Computed values

Q: What does hybrid DFT (HSE06) give for N_C–Va_C in 3C-silicon carbide (3C polytype, charge 0, spin 1/2, about Cs symmetry, nucleus: C with 4 Si at 1.87 to 1.89 Å, 1.87 Å from the atom with the most spin, mean of 2 alike)?
A: The principal ¹³C hyperfine value (smallest in size) is 10.5 MHz, the principal ¹³C hyperfine value (middle in size) is 10.7 MHz, the principal ¹³C hyperfine value (largest in size) is 17.4 MHz and the core-polarization part of the isotropic ¹³C hyperfine coupling is -1.84 MHz.